{"compound": "clean Rh(111) surface", "system": "F atom (bonded to Ti, and to Rh of the surface; one of 3 alike) of intact adsorbed TiF4, coverage = 1.01/nm2", "method": "r2SCAN ΔSCF on r2SCAN+rVV10 geometries", "remark": "not checked against measurements", "core-level F 1s binding-energy shift (relative to F bonded to Ti in gaseous TiF4, after adding the adsorbate-free surface's work function) [eV]": -4.21, "initial-state part of the F 1s shift (relative to F bonded to Ti in gaseous TiF4, after adding the adsorbate-free surface's work function) [eV]": -1.14, "final-state (screening) part of the F 1s shift (relative to F bonded to Ti in gaseous TiF4, after adding the adsorbate-free surface's work function) [eV]": -3.07}
{"compound": "bare W(110)", "system": "ordered monolayer of the amine C12H27N (R-NH2 → RNH2*, R = dodecyl), 3.54 molecules per nm², 1 per cell", "method": "r2SCAN+rVV10 on rev-vdW-DF2 geometries", "remark": "this kind of calculation missed its lab check; such changes were mostly too negative", "change in work function on coating [eV]": -2.74}
{"compound": "fluorinated monoclinic HfO2(-111) at a coverage of 18.3 F nm⁻²", "system": "recoil ejection of O from the surface, kick 25° from the outward normal at a random open azimuth to the O atom, which has 3 O-Hf bonds to the surface and lies 1.84 Å below the highest atom, 1.31 nm² cell at 0 K", "method": "RPBE on r2SCAN geometries", "remark": "not checked against measurements", "frozen-atom removal energy (to take neutral O far away with every atom frozen) [eV]": 9.03}
{"compound": "one Hf atom filling a single Sc vacancy 0.2 Å beneath the Al/Sc-terminated (111) facet of Al3Sc", "method": "r2SCAN+rVV10 on rescaled rev-vdW-DF2 geometries", "remark": "the same calculation in rev-vdW-DF2 missed its lab check on pure metals", "substitution energy (Hf taken from solid Hf, Sc returned to solid Sc) [eV]": 0.08, "segregation energy (from the like site 4.9 Å deep, negative if this site is favored) [eV]": -0.03}
{"compound": "adsorbed cyclo-CH2CH2CH2CH2CH2CH on the (10-15) surface of ruthenium", "method": "rev-vdW-DF2", "remark": "this method missed its lab check", "formation energy (against CH4(g) and H2(g)) [eV]": 3.28}
{"compound": "amorphous 1:1:2 indium-gallium-zinc oxide", "system": "O atom (bonded to 1 Ga and 2 Zn; 2.87 Å from the defect) at interstitial H (charge +1; as a hydroxyl; nearest metals Zn at 2.2 Å, Zn at 2.5 Å, Zn at 2.5 Å, In at 2.7 Å and Zn at 3.1 Å)", "method": "r²SCAN", "remark": "not checked against measurements; a learned potential made the glass; without the cell's charged background, about 0.2 eV higher per unit of positive charge; with the core hole its sign may differ", "initial-state O 1s binding-energy shift (relative to its element's mean in the defect-free film) [eV]": -0.59, "initial-state O 1s binding-energy shift (relative to the same atom without the defect) [eV]": 0.09}
{"compound": "hydroxylated anatase TiO2 (001) facet with 4.7 singly coordinated OH groups per nm²", "system": "N atom (in C8H25HfN4; bonded to 2 C and Hf; one of 2 alike) of reacted Hf(NMe2)4 (turned into C8H25HfN4 (with H from the slab, on O and Ti)), coverage = 0.78/nm2", "method": "PBEsol ΔSCF on r2SCAN+rVV10 geometries", "remark": "not checked against measurements; the real surface's full reconstruction is left out; other products may be lower", "core-level N 1s binding-energy shift (relative to N bonded to 2 C and Hf in gaseous Hf(NMe2)4) [eV]": -0.02}
{"compound": "InGaZnO4", "space_group": "P2/m", "system": "Hf on In's site next to interstitial O, Ga and Zn ordered in rows, charge 0, spin 1/2, on the In site with 6 O at a mean 2.19 Å, about Cs symmetry, nucleus: O with 1 O at 2.02 Å, 1 Zn at 2.07 Å, 1 Hf at 2.08 Å and 1 In at 2.08 Å, part of the defect and with the most spin, mean of 2 alike", "method": "DD-PBE0 on HSE06 geometries", "remark": "this charge is never the stable one", "isotropic ¹⁷O hyperfine coupling a [MHz]": -63.7, "axial ¹⁷O hyperfine coupling b (A∥ = a + 2b) [MHz]": -82.0, "quadrupole coupling eQVzz/h of ¹⁷O [MHz]": -5.47, "net spin on the atom (in its Voronoi cell) [electrons]": 0.488}